1. the reaction CO* → C* + O* on Mo(110) precovered with 6.2 Br per nm², 1.12 nm² cell: optB88-vdW//rev-vdW-DF2 (remark: the same calculation in rev-vdW-DF2 missed its lab check on clean surfaces' barriers; the barrier may be too high, as the path starts above the reactants' lowest state; any barrier to entering the layer is left out) energy of the transition state relative to the gas-phase reactant -0.71 eV
2. bond cleavage in (CH3)3CNH2* to yield CH3C(CH2)(CH3)NH2* and H* on Ru(0001) with an acetylacetonate adlayer of 2.5 ligands nm⁻², 1.59 nm² cell, acac: acetylacetonate: rev-vdW-DF2 (remark: this method missed its lab check on clean surfaces' barriers; any barrier to entering the layer is left out) energy of the transition state relative to the gas-phase reactant -0.45 eV
3. decomposition of HCHO* to HCO* + H* over Ir(111) in the presence of coadsorbed cyclopentadienyl (Cp) at 1.9 nm⁻², simulation cell of 1.61 nm² in the surface plane: r2SCAN+rVV10//rev-vdW-DF2 (remark: the same calculation in rev-vdW-DF2 missed its lab check on clean surfaces' barriers; the layer has a lower arrangement that the search missed; any barrier to entering the layer is left out; the saddle is mainly another motion than the bond's breaking) energy of the transition state relative to the gas-phase reactant -1.12 eV
4. reaction Rh(acac)3* → Rh(CH3C(O)CHC(CH2)O)(acac)2* + H* on Rh(111) precovered with 3.2 C2H5 per nm², 1.57 nm² cell, acac: acetylacetonate: rev-vdW-DF2 (remark: this method missed its lab check on clean surfaces' barriers; any barrier to entering the layer is left out) energy of the transition state relative to the gas-phase reactant -1.14 eV
5. decomposition of SiH3CH3* to CH3* + SiH3* on C54-structured TiSi2(111) with Si termination and a precoverage of 10.3 Cl/nm², simulation cell of 1.36 nm² in the surface plane: optB88-vdW//rev-vdW-DF2 (remark: the same calculation in rev-vdW-DF2 missed its lab check on clean surfaces' barriers; the layer has a lower arrangement that the search missed; the barrier may be too high, as the path starts above the reactants' lowest state; the surface itself rearranges; counts from the reactant's rearranged layer; the top may be too high, as its layer is in a higher form than the reactant's; may include a further rebuilding of the surface) energy of the transition state relative to the gas-phase reactant 2.70 eV
6. reaction Ni(iPr-amd)2* → Ni(iPr-amd)* + iPr-amd* on Al/Ni-terminated NiAl(110) precovered with 3.0 C2H5 per nm², 1.64 nm² cell, iPr-amd: N,N'-diisopropylacetamidinate: r2SCAN+rVV10//rev-vdW-DF2 (remark: the same calculation in rev-vdW-DF2 missed its lab check on clean surfaces' barriers; the surface itself rearranges; any barrier to entering the layer is left out; DFT didn't follow the whole path) energy of the transition state relative to the gas-phase reactant -0.66 eV
7. Ni(CO)4* ⟶ Ni(CO)3* + CO* on Ni/Si-terminated NiSi(111) with an I areal density of 4.3 atoms per nm², simulation cell of 1.16 nm² in the surface plane: RPBE//rev-vdW-DF2 energy of the transition state relative to the gas-phase reactant 2.24 eV